DFT results

| formula | system | method | remark | result |
|---|---|---|---|---|
| In-Zn-O in the amorphous phase (In:Zn at. ratio 2:1) | O atom (bonded to 2 In and 2 Zn; 3.78 Å from the defect) at interstitial H (charge +1; as a hydroxyl; nearest metals In at 2.6 Å, In at 2.6 Å, In at 2.7 Å, Zn at 2.8 Å and Zn at 2.9 Å) | LAK on r²SCAN geometries | such values missed their lab check; a learned potential made the glass | ¹⁷O NMR quadrupolar coupling parameter C_Q 2.70 MHz |
| Ga-Zn-O in the amorphous phase (Ga:Zn at. ratio 1:2) | O atom (bonded to 1 Ga and 2 Zn at 1.88 to 1.89 Å), defect-free, quenched sample 6 | r²SCAN with semicore states | such values missed their lab check; a learned potential made the glass; the sign means little, as η is near 1 | ¹⁷O NMR quadrupolar coupling parameter C_Q 3.67 MHz |
| In-Ga-O in the amorphous phase (In:Ga at. ratio 1:2) | O atom (neighbours Ga at 1.88 Å (which has 4 O), Ga at 1.90 Å (4 O), Ga at 1.91 Å (4 O); 2.08 Å from the defect) at an O vacancy (charge +2; the missing O was bonded to 3 Ga; nearest metals Ga at 2.0 Å, Ga at 2.1 Å, Ga at 2.2 Å, In at 3.2 Å and Ga at 3.7 Å) | DFT (r2SCAN) | such values missed their lab check; a learned potential made the glass; includes a lasting rearrangement of the glass | ¹⁷O NMR quadrupolar coupling parameter C_Q 6.89 MHz; EFG asymmetry parameter η 0.26 |
| a-In–Ga–Zn–O with cation ratio In:Ga:Zn = 1:3:6 | O atom (bonded to 2 Ga and 1 Zn at 1.81 to 1.97 Å), defect-free, quenched sample 7 | r²SCAN with semicore states | such values missed their lab check; a learned potential made the glass | ¹⁷O NMR quadrupolar coupling parameter C_Q 4.65 MHz |
| In-Ga-O in the amorphous phase (In:Ga at. ratio 2:1) | O atom (bonded to 4 In; 3.86 Å from the defect) at interstitial H (charge -1; as a hydroxyl; nearest metals Ga at 2.3 Å, In at 2.4 Å, In at 2.5 Å, In at 2.7 Å and In at 2.8 Å) | LAK on r²SCAN geometries | such values missed their lab check; a learned potential made the glass; it may ionize in a larger cell; metals trap two of the electrons, and in HSE06 such forms are almost never as stable as charge +1 | ¹⁷O NMR quadrupolar coupling parameter C_Q 3.11 MHz |
| amorphous In-Ga-Zn oxide (In:Ga:Zn = 3:2:1) | O atom (bonded to 2 In and 2 Ga at 1.90 to 2.41 Å), defect-free, quenched sample 3 | r²SCAN with semicore states | such values missed their lab check; a learned potential made the glass | ¹⁷O NMR quadrupolar coupling parameter C_Q -4.02 MHz |
| amorphous In-Ga-Zn oxide (In:Ga:Zn = 3:1:1) | O atom (bonded to 3 In and 1 Ga; 3.14 Å from the defect) at an O vacancy holding one H (charge -1; as H on metal; the missing O was bonded to 4 In; nearest metals In at 2.2 Å, In at 2.3 Å, In at 2.5 Å, In at 2.6 Å and Ga at 3.5 Å) | LAK on r²SCAN geometries | such values missed their lab check; a learned potential made the glass; it may ionize in a larger cell; metals trap two of the electrons, and in HSE06 such forms are almost never as stable as charge +1; the sign means little, as η is near 1 | ¹⁷O NMR quadrupolar coupling parameter C_Q 2.85 MHz |
| a-In–Ga–Zn–O with cation ratio In:Ga:Zn = 1:3:2 | O atom (bonded to 2 Ga and 1 Zn; 2.63 Å from the defect) at an O vacancy with one H 2.1 Å away (charge -1; as H on metal; the missing O was bonded to 1 In, 1 Ga and 1 Zn; the metals nearest to the vacant site are Zn at 1.5 Å, Ga at 1.6 Å, In at 2.4 Å, Ga at 3.1 Å and Zn at 3.3 Å) | LAK on r²SCAN geometries | such values missed their lab check; a learned potential made the glass; the structure isn't a minimum in HSE06; metals trap two of the electrons, and in HSE06 such forms are almost never as stable as charge +1 | ¹⁷O NMR quadrupolar coupling parameter C_Q 3.98 MHz |